Calculated properties

r²SCAN+rVV10 with HSE06 band edges predicts that a vanadium dopant on a germanium site in Ge₄SeS₃ in P1̄, #2 (an ordered alloy, on the 2i site with 3 S neighbours at a mean 2.44 Å, in the growth that favours it most, with chemical potentials relative to the elements of -2.26 eV for V and 0 eV for Ge) (remark: the defect may not keep this charge in a larger cell; not checked against measurements) has a formation energy in the -1 charge state with the Fermi level at the valence band maximum of 2.78 eV.

r²SCAN+rVV10 gives I-covered Nb(110) at a coverage of 9.8 I atoms/nm², starting from the clean surface (0.92 nm² cell) (remark: a rebuilt layer, which a real surface needn't reach) a mean Bader charge per added iodine atom bonded to 2 Nb of -0.49 e and a d(I-Nb), mean for added I bonded to 2 Nb of 2.857 angstrom.